Simulation summary

Crystal, Space group, Functional, Remark, Minimum optical phonon frequency ω_min at the Γ point (imaginary modes negative) [1/cm]
InSeO3F, P21/m, SevenNet-0 (machine-learned potential), -, 47.18
Co2Pt7, Fmmm, MACE-MPA-0 (machine-learned potential), -, 74.74
TaAs2 (tantalum diarsenide), "I4/mmm, no. 139", PET-OMat-S (machine-learned potential), -, 149.5
francium lithium magnesium telluride FrLiMgTe2, "I-4m2, no. 119", DFT-PBEsol, -, 43.46
hafnium sulfide Hf4S, "P2/c, no. 13", PET-OMat-S (machine-learned potential), -, 60.37
Au3AgSn3, R-3, PET-MAD-S 1.6 (machine-learned potential), -, 25.69
Fe2Pd6Ag, C2/m, PET-OMat-S (machine-learned potential), -, 77.20
CdHg4STe4, "Imm2, no. 44", DFT-PBEsol, -, 19.56
intermetallic Hf5Fe4Ga, "P4/mmm, no. 123", DFT-r2SCAN, doubtful, 45.43
copper nickel germanide Cu2Ni3Ge2, "R-3m, no. 166", DFT-PBEsol, -, 90.52
manganese nitride Mn8N, "Fm-3m, no. 225", DFT-PBEsol, doubtful, 117.9
silver copper aluminum telluride AgCuAl2Te4, "I-42m, no. 121", MACE-MPA-0 (machine-learned potential), -, 38.91